formula & case & theory & remark & activation barrier [eV] & reverse barrier from the adsorbed products [eV] \\
\hline
otherwise H-saturated 4H-SiC(000-1) & reaction C2H5* → H* + C2H4(g) (β-hydride elimination; the group's β H atom goes to the C atom that bore the alkyl) at two neighbouring top atoms (C-C2H5 and C-H), 0.98 nm² cell & ωB97M-V//r2SCAN+rVV10 & not checked against measurements; a lower path may exist & 4.45 & 3.73 \\